Calculated properties

Task: estimate the r2SCAN+rVV10 result for Fm-3m BaS(100) on Fm-3m PbSe(100).
Answer: work of separation 0.797 J/m^2, closest atomic contact across the interface 3.14 angstrom and interface dipole Δ -1.41 eV

Q: What does r2SCAN+rVV10 give for a Mo2N(001) [I4_1/amd]/SrHfO3(010) [Pnma] junction (remark: this method failed a lab check: work of separation)?
A: The work of separation is 2.59 J/m^2.

Q: What does r2SCAN+rVV10 give for a GaN(10-10) [P6_3mc]/RbI(110) [Fm-3m] junction, coincidence cell 3?
A: The work of separation is 0.534 J/m^2, the closest atomic contact across the interface is 2.77 angstrom and the interface dipole Δ is 1.37 eV.

Q: What does r2SCAN+rVV10 give for a BAs(110) [F-43m]/CdS(110) [F-43m] junction?
A: The work of separation is 0.850 J/m^2, the closest atomic contact across the interface is 1.92 angstrom and the interface dipole Δ is 0.497 eV.